Calculated properties

With strained cells' stresses (r2SCAN), we obtain for yttrium hafnate pyrochlore an input longitudinal modulus for the AMSET calculation of 320 GPa. Calculations on Ga4GeSb2Te (space group I-4) (temperature: 900, bands: hse06, carriers: electrons, doping: 19) with strained cells' stresses (r2SCAN+rVV10) yield an input longitudinal modulus for the AMSET calculation of 101 GPa. Calculations on Tl2GeSe3 (space group #2) with strained cells' stresses (r2SCAN+rVV10) yield an input longitudinal modulus for the AMSET calculation of 32 GPa. With strained cells' stresses (r2SCAN+rVV10), we obtain for petzite Ag3AuTe2 an input longitudinal modulus for the AMSET calculation of 70 GPa.